compound  symmetry  case  method  remark  result
CF3C(O)2CC(CF3)O(ads) on Ir(100)  -  -  rev-vdW-DF2  this method missed its lab check  formation energy (against H2O(g), CH4(g), HF(g) and H2(g)) 9.19 eV
one argon atom on suspended monolayer 1H-WSe2 with a single top-side selenium vacancy  -  -  r²SCAN+rVV10  r2SCAN+rVV10 missed its lab check on the few such cases measured; new bonds form within the sheet; an electronic state is unsure  energy relative to the free gas (in its well within the opening) 2.64 eV
Zn at a Σ = 13 (510)[001] symmetric tilt GB in face-centred cubic Cu  -  one solute per 0.98 nm² of boundary area  r2SCAN  not checked against measurements  free-surface segregation energy from a substitutional site in bulk Cu (negative if bound) (solute left where the cleavage finds it) -0.27 eV
nitrided SiO2 film on the polar 4H-SiC surfaces  -  Si atom (bonded to 3 O at 1.61 to 1.63 Å and 1 Si at 2.46 Å; 1.5 Å from the defect's centre; 3.6 Å into the amorphous SiO2 from the interface at the C face (000-1) of 4H-SiC) at an O vacancy (charge 0; 2.3 Å into the amorphous SiO2 from the interface at the C face (000-1) of 4H-SiC) in a stack  HSE06 ΔSCF  atoms' shifts narrowly missed their lab check; one small model of the interface; the frozen core made Si's shifts 12% too large in test molecules; includes this model's interface dipole  core-level Si 2p binding-energy shift (relative to the mean line inside the 4H-SiC without the defect) 1.70 eV
α-cristobalite SiO2(101) with 4.9 single silanols per nm²  -  Sb atom (in C10H28GeO2SbSi2; bonded to 2 Si and Ge) of the adsorbed product of the step O-Ge(OEt)3* + Sb(SiMe3)3 → O-Ge(OEt)2(Sb(SiMe3)2)* + SiMe3(OEt) (earlier: Ge(OEt)4 binds at O-H and loses OEt as EtOH), coverage 0.61 per nm²  r²SCAN ΔSCF on r²SCAN+rVV10 geometries  not checked against measurements; the product may have lower forms  initial-state part of the Sb 3d5/2 shift (relative to Sb bonded to 3 Si in gaseous Sb(SiMe3)3) 1.62 eV
Ga-Zn-O in the amorphous phase (Ga:Zn at. ratio 1:5)  -  O atom (bonded to 4 Zn; 3.35 Å from the defect) at an O vacancy (charge 0; the missing O was bonded to 4 Zn; nearest metals Zn at 1.6 Å, Zn at 1.7 Å, Zn at 1.7 Å, Zn at 2.0 Å and Zn at 3.1 Å)  HSE06 on r²SCAN geometries  such values missed their lab check; a learned potential made the glass  quadrupole coupling C_Q of ¹⁷O 2.67 MHz
hydroxylated anatase TiO2 (001) facet with 4.7 singly coordinated OH groups per nm²  -  Cl atom (bonded to Mo) of intact adsorbed MoO2Cl2, coverage = 0.78/nm2  PBEsol ΔSCF on r²SCAN+rVV10 geometries  its lab check passed, but had no case like this; the real surface's full reconstruction is left out  core-level Cl 2p3/2 binding energy (from the vacuum level of the adsorbate-free surface, calibrated to one measured line) 204.92 eV
TiSi2(111) surface reaction SiH2Cl2* → SiH2Cl* + Cl* (C54 structure, Si-terminated slab, 5.9 at./nm² of preadsorbed I)  -  simulation cell of 1.36 nm² in the surface plane  optB88-vdW//rev-vdW-DF2  not checked against measurements; the surface itself rearranges; the layer rearranges into a lower form than its reference; the layer has a lower arrangement that the search missed  reaction energy (each species adsorbed separately) 0.28 eV
GaN(0001), with three Cl for every four top Ga atoms  -  etch step *GaCl + HF(g) → *GaCl-F + H (on 1 N) (HF splitting its H-F bond), at a site where one Ga atom starts bonded to N at 1.94, N at 1.95, N at 1.97, Cl at 2.17 Å, 1.05 nm² cell  r²SCAN+rVV10  the polar slab has an unscreened field; the saddle covers only a later part of the step  zero-point correction to the activation barrier (from the adsorbed state) -0.07 eV; zero-point correction to the transition-state energy (relative to the separated reactants) -0.01 eV
Al(CH3)2Cl* dissociation to Al(CH3)Cl* and CH3* on the Al-terminated Al3Ti(110) surface at a precoverage of 6.4 I nm⁻²  -  simulation cell of 1.4 nm² in the surface plane  rev-vdW-DF2  the layer has a lower arrangement that the search missed; the barrier may be too high, as the path starts above the reactants' lowest state; the surface itself rearranges; counts from the reactant's rearranged layer; the top may be too high, as its layer is in a higher form than the reactant's; DFT didn't follow the whole path  Al-C distance in the transition state (breaking bond) 2.00 Å; magnitude of the transition state's imaginary frequency (rigid slab) 5 cm-1; net Bader charge on the adsorbate in the transition state -0.54 e; zero-point correction to the forward barrier 0.01 eV
amorphous In-Ga-Zn oxide (In:Ga:Zn = 1:1:2)  -  O atom (bonded to 1 Ga and 2 Zn; 3.73 Å from the defect) at interstitial H (charge +1; as a hydroxyl; nearest metals Ga at 2.4 Å, Zn at 2.5 Å, Ga at 2.7 Å, Zn at 2.8 Å and In at 2.9 Å)  HSE06 on r²SCAN geometries  such values missed their lab check; a learned potential made the glass  quadrupole coupling C_Q of ¹⁷O 4.89 MHz
hydrogenated amorphous silicon carbonitride (a-SiCN:H, 21 at.% H, Si46N32C26H28 cell)  -  one Ne atom, at one cell's bottleneck, in a ring of 10 Si, 7 C and 3 N atoms, centred 1.83 Å from the nearest atom of the undisturbed glass, closest contact Ne to H 1.97 Å, at the transition state  r²SCAN+rVV10  the glass is a bond-switching model  harmonic wavenumber of the guest with the glass held still (highest mode) 230 cm-1; harmonic wavenumber of the guest with the glass held still (2nd highest mode) 120 cm-1
reaction N2H4* → 2 NH2* on Ru(0001) precovered with 2.9 tmm per nm²  -  1.02 nm² cell, tmm: trimethylenemethane  harmonic transition-state theory on r²SCAN+rVV10//rev-vdW-DF2  the same calculation in rev-vdW-DF2 missed its lab check on clean surfaces' barriers  log10 of the forward rate constant in s⁻¹ (200 °C) 9.1; log10 of the forward rate constant in s⁻¹ (300 °C) 9.9; log10 of the forward rate constant in s⁻¹ (400 °C) 10.4; log10 of the backward rate constant in s⁻¹ (300 °C, per site at unit coverages) -7.8
reaction HN(CH3)2* → N(CH3)2* + H* on Al-terminated γ-TiAl(110) precovered with 8.8 C per nm²  -  simulation cell of 1.37 nm² in the surface plane  RPBE//rev-vdW-DF2  the surface itself rearranges; the layer rearranges into a lower form than its reference; the layer has a lower arrangement that the search missed; counts from the reactant's rearranged layer; may include a further rebuilding of the surface; the layer is metastable  activation barrier from the adsorbed reactant 0.50 eV
an SnS-type monolayer of PbGeSe2 (Ge and Se above, Pb and Se below)  -  relaxed from a polar start  LDA  not checked against measurements  calculated band gap 0.95 eV
tetragonal (P42/nmc) Hf0.75Zr0.25O2 with Y on 12.5% of the cation sites and compensating vacancies on 3.12% of the O sites  -  stress-free, one quasi-random Hf21Zr7Y4O62 cell  r²SCAN+rVV10  -  mean Bader charge of Y 2.26 e; mean Bader charge of Hf 2.73 e; mean Bader charge of Zr 2.70 e; mean Bader charge of O -1.38 e
the gas-phase dissociative electron attachment e⁻ + CrO2(OiPr)2 → CrO(OiPr)2 + O⁻  -  -  B2GP-PLYP-D3(BJ)//ωB97X-D3(BJ)  not checked against measurements; the double hybrid and the other functionals disagree; spin-contaminated  thermochemical threshold energy at 0 K 5.04 eV
hydrogen interstitial in low-density a-InGaZnO4 with a density of 4.75 g cm⁻³  -  sample #6, 168 atoms  HSE06 + transition-state theory with r²SCAN prefactors  a learned potential made the glass; the activation energy is too high, to judge by measurements  log10 of the diffusivity's Arrhenius prefactor in cm²/s (charge +1, 100 to 400 °C) -1.9
monoclinic gallium(III) oxide  -  (F_O–Zn_Ga) defect complex, charge +1, spin 1/2, on the Ga site with 4 O at a mean 1.84 Å and the O site with 3 Ga at a mean 1.91 Å, about C1 symmetry, nucleus: Ga with 4 O at 1.82 to 1.90 Å, 1.9 Å from the atom with the most spin  r²SCAN on HSE06 geometries  the isotropic part lacks core polarization; in a test radical the isotropic part was over 25% off the all-electron value  isotropic ⁶⁹Ga hyperfine coupling a -61.6 MHz; axial ⁶⁹Ga hyperfine coupling b (A∥ = a + 2b) -1.21 MHz
ordered AlSb0.5As0.5  #115  C_i, chemically ordered alloy  DD-RSH-CAM  a lower state may be missing; this method missed its lab check  highest stable charge 1 e; lowest stable charge -1 e
a-InGaZnO (In:Ga:Zn = 3:2:1)  -  In atom (bonded to 6 O; to 5 O without the defect; 2.72 Å from the defect) at an O vacancy holding two H (charge +2; as one H on metal and a hydroxyl; the missing O was bonded to 2 In and 1 Ga; nearest metals In at 2.0 Å, In at 2.1 Å, Ga at 2.8 Å, Ga at 3.0 Å and Ga at 3.4 Å)  HSE06 on r²SCAN geometries  such values missed their lab check, which had only other elements; a learned potential made the glass; the sign means little, as η is near 1  quadrupole coupling C_Q of ¹¹⁵In 324 MHz
InAs (indium(III) arsenide)  #216  relaxed [111] tensile loading at a fixed hydrostatic pressure of −2 GPa, stress and strain measured from equilibrium at that pressure  r2SCAN  -  strain enthalpy (at 14.1% tensile strain) 127.5 meV/atom; strain enthalpy (at 15% tensile strain) 140.8 meV/atom; strain enthalpy (at 16.2% tensile strain) 158.4 meV/atom; strain enthalpy (at 17.5% tensile strain) 175.3 meV/atom
the transition state of the gas-phase protolysis Nb(CH3O)5 + N2H4 → Nb(NH2NH)(CH3O)4 + CH3OH  -  singlet path  ωB97X-D3(BJ)  -  H-O distance (forming bond) 1.14 Å; H-O Mayer bond order (forming bond) 0.59
pristine Mo(110)  -  band of the symmetric Mo-C stretch of CH3 bonded to three Mo (mixed with the rock of CH3 bonded to three Mo; one mode per cell) at the reacting site before the step Me* → CH2* + H* (earlier: Me is adsorbed alone), lateral cell size 1.1 nm²  rev-vdW-DF2  -  mean length of the stretching bonds 2.342 Å